Task: estimate the r2SCAN result for RbNaTa2O6 (Fm-3m) (metal: Na).
Answer: lower limit of the electrochemical stability window vs. Na 0.54 V and Q_red (first step, Na uptake) 24 mAh/g

Task: estimate the r2SCAN result for Na2Ni2O4I (P2/m) (metal: Na).
Answer: lower limit of the electrochemical stability window vs. Na 2.53 V, Q_red (first step, Na uptake) 34 mAh/g, upper limit of the electrochemical stability window vs. Na 2.75 V and Na capacity of the first oxidation step 76 mAh/g

Q: What does r2SCAN give for As2Na4O3Si2 (P321, no. 150) (metal: Na)?
A: The lower limit of the electrochemical stability window vs. Na is 0.72 V, the Q_red (first step, Na uptake) is 103 mAh/g, the upper limit of the electrochemical stability window vs. Na is 0.83 V and the Na capacity of the first oxidation step is 62 mAh/g.

Task: estimate the r2SCAN result for Na5InO4 (Pmmn) (metal: Na).
Answer: lower limit of the electrochemical stability window vs. Na 0.33 V, Q_red (first step, Na uptake) 182 mAh/g, upper limit of the electrochemical stability window vs. Na 1.68 V and Na capacity of the first oxidation step 182 mAh/g

Task: estimate the r2SCAN result for Na5Li(O2)3 (P-62m) (metal: Na).
Answer: lower limit of the electrochemical stability window vs. Na 2.13 V, Q_red (first step, Na uptake) 74 mAh/g, upper limit of the electrochemical stability window vs. Na 2.22 V and Na capacity of the first oxidation step 277 mAh/g

Task: estimate the r2SCAN result for α-AlNaO2 (R-3m, no. 166) (metal: Na).
Answer: lower limit of the electrochemical stability window vs. Na 0.00 V, Q_red (first step, Na uptake) 0 mAh/g, upper limit of the electrochemical stability window vs. Na 2.99 V and Na capacity of the first oxidation step 327 mAh/g

Q: What does r2SCAN give for FN3Na2 (C2/m, no. 12) (metal: Na)?
A: The lower limit of the electrochemical stability window vs. Na is 0.24 V, the Q_red (first step, Na uptake) is 125 mAh/g, the upper limit of the electrochemical stability window vs. Na is 0.52 V and the Na capacity of the first oxidation step is 250 mAh/g.

Task: estimate the r2SCAN+rVV10 result for CdNa2S2 (Pbcn, no. 60) (metal: Na).
Answer: lower limit of the electrochemical stability window vs. Na 1.04 V, Q_red (first step, Na uptake) 241 mAh/g, upper limit of the electrochemical stability window vs. Na 1.79 V and Na capacity of the first oxidation step 40 mAh/g

Task: estimate the r2SCAN result for F4Pu (Ccc2, no. 37) (metal: Na).
Answer: lower limit of the electrochemical stability window vs. Na 3.71 V and Q_red (first step, Na uptake) 28 mAh/g

Task: estimate the r2SCAN result for rocksalt FNa (metal: Na).
Answer: lower limit of the electrochemical stability window vs. Na 0.00 V, Q_red (first step, Na uptake) 0 mAh/g, upper limit of the electrochemical stability window vs. Na 5.87 V and Na capacity of the first oxidation step 426 mAh/g